* SiMe3(OEt) adsorbed on bare Co(0001), molecular adsorption, coverage 0.68 nm⁻²: r2SCAN+rVV10 minimum O-Co distance between adsorbate O and surface Co 2.24 Å, largest change in Si–O bond distance upon adsorption 0.045 Å, largest change in C–O bond distance upon adsorption 0.026 Å, largest change in Si–C bond distance upon adsorption -0.010 Å